crystal & symmetry & functional & result \\
\hline
Na$_{3}$AuS$_{2}$ & No. 167 & HSE06 & theoretical energy band gap 3.45 eV \\
Na$_{3}$Pb$_{2}$NpS$_{6}$ & No. 12 & r2SCAN & splitting between the top valence band and the next same-spin band 0.08 eV \\
MnCrCl$_{6}$ & No. 5 & r2SCAN+U+rVV10 shifted to the HSE06 gap & long-wavelength refractive index 2.11; high-frequency dielectric constant 4.46; index of refraction n for 589 nm light 2.47; long-wavelength Δn 0.193; 589 nm birefringence 0.440; direct-transition absorption onset at α = 1 × 10⁴ cm⁻¹ 1.64 eV \\
Au5In4 & C2/m & r2SCAN & intraband plasma frequency 6.74 eV; Fermi velocity v$_{F}$ (rms) 11.2 ×10⁵ m/s; ρ$_{0λ}$ product 12.6 ×10⁻¹⁶ Ω m²; minimum plasma energy ħω_p 6.20 eV; ω$_{p}$,max 7.35 eV; figure of merit ρλ along the optimal transport axis 10.8 ×10⁻¹⁶ Ω m² \\
Ni$_{3}$Zn$_{2}$Ga & No. 123 & r2SCAN & closest Ni–Ga contact distance 2.47 angstrom; closest Ni–Zn contact distance 2.49 angstrom \\
C$_{3}$H$_{10}$CuO$_{8}$ & No. 2 & r2SCAN+rVV10 shifted to the HSE06 gap & refractive index at 42° from [001] at a wavelength of 589 nm 1.46; refractive index for 589 nm light polarised at an angle of 47° to the a-axis 1.59; principal refractive index at 589 nm (32° from b) 1.62 \\
BaSr$_{2}$LaPt & No. 123 & r2SCAN & reflection dip wavelength λ$_{dip}$ 460 nm; dip reflectance 44 % \\
YZnGa$_{2}$ & No. 63 & r2SCAN & intraband plasma frequency 4.36 eV; Fermi velocity v$_{F}$ (rms) 6.25 ×10⁵ m/s; ρ$_{0λ}$ product 17.3 ×10⁻¹⁶ Ω m²; minimum plasma energy ħω_p 4.04 eV; ω$_{p}$,max 4.80 eV; figure of merit ρλ along the optimal transport axis 16.4 ×10⁻¹⁶ Ω m² \\
Sc6SbSe5 & C2/m & r2SCAN & ε$_{2}$ at 3 eV excluding the intraband (Drude) term 6.8; ε$_{2}$ at 5 eV excluding the intraband (Drude) term 7.4 \\
La$_{2}$ZnScS$_{5}$ & No. 36 & r2SCAN & EFG V$_{zz}$ (Zn) 7.28 ×10²¹ V/m²; Zn-site field-gradient asymmetry parameter 0.06; unsigned quadrupole coupling constant (QCC) of Zn 21.5 MHz; position of the highest-frequency peak in the zinc NQR spectrum 6.44 MHz; EFG V$_{zz}$ (Sc) 0.41 ×10²¹ V/m²; Sc-site field-gradient asymmetry parameter 0.65 \\
Y$_{2}$Ru$_{2}$Al & No. 71 & r2SCAN & modulus of rigidity (G) 33.7 GPa; E-modulus 92.0 GPa; Poisson's ratio 0.36; mass per unit volume 6.75 g/cm3; bulk modulus under hydrostatic loading 111 GPa; universal anisotropy factor A$_{U}$ 0.92 \\
Pt$_{2}$ZrSi & No. 63 & r2SCAN & ε$_{2}$ at 3 eV excluding the intraband (Drude) term 18; ε$_{2}$ at 5 eV excluding the intraband (Drude) term 9.0 \\